rev-vdW-DF2 run on one Br atom filling a single Si vacancy 3.4 Å beneath the Si/Ti-terminated (210) facet of TiSi, axes b < c < a finished: height of Br above the clean surface's top atoms = -3.17 Å, displacement of Br from the lattice site = 0.65 Å, distance from Br to the nearest Ti = 2.32 Å, Bader charge of Br = -0.89 e, largest displacement of a host atom = 0.42 Å
rev-vdW-DF2 run on one bromine atom incorporated on the silicon sublattice of CoSi2 at 1.9 Å below the Co/Si-terminated (110) face (remark: metastable, as the impurity lies over 1 eV lower away from the site) finished: height of Br above the clean surface's top atoms = -1.70 Å, displacement of Br from the lattice site = 0.19 Å, distance from Br to the nearest Co = 2.30 Å, distance from Br to the nearest Si = 2.76 Å, Bader charge of Br = -0.29 e, largest displacement of a host atom = 0.39 Å